Computed values

1. trigonal In2CS in P3m1, (0001) in-plane biaxial strain of +2%, no out-of-plane cell relaxation: PBEsol mean distance to the nearest neighbour 2.292 Å, shortest distance from S to its first shell of neighbours 2.571 Å, longest distance from S to its first shell of neighbours 2.779 Å
2. tetragonal YSi2TaO8 in I-4m2, shear strain of +3% between the [001] and [110] directions: PBEsol mean distance to the nearest neighbour 1.719 Å, shortest distance from Si to its first shell of neighbours 1.625 Å, longest distance from Si to its first shell of neighbours 1.647 Å
3. Li2CdZnF6 in R3, -1.5% biaxial strain in the (11-20) plane, other dimensions held: PBEsol mean distance to the nearest neighbour 1.955 Å, shortest distance from Li to its first shell of neighbours 1.904 Å, longest distance from Li to its first shell of neighbours 2.145 Å
4. trigonal ordered HgAg2Cl2.5Br0.5 in P3m1, fixed Au2Ag4Cl5Br cell: PBE mean distance to the nearest neighbour 2.644 Å, mean distance from the Hg site to its first shell of neighbours 2.929 Å